DFT results

Crystal & Symmetry & Theory & Result \\
\hline
Ba$_{4}$AuSb$_{2}$ & R-3m & r²SCAN+rVV10 & electrons per atom (filled shells, Sb 5p) 4.8; band centre from the Fermi level (filled shells, Sb 5p) -2.24 eV \\
Ti$_{8}$Sn$_{2}$Bi & C2/m & r²SCAN & log moment slope with log volume 1.88; hydrostatic bulk modulus 102 GPa \\
BaY2Si2S8 & Cc & r²SCAN & energy above hull 10 meV/atom; cohesive energy 5.03 eV/atom; density 3.36 g/cm³ \\
NaIn(TeO$_{3}$)$_{2}$ & Pbca & r²SCAN & quadrupole coupling size (In) 60.4 MHz; highest NQR line (In) 9.69 MHz \\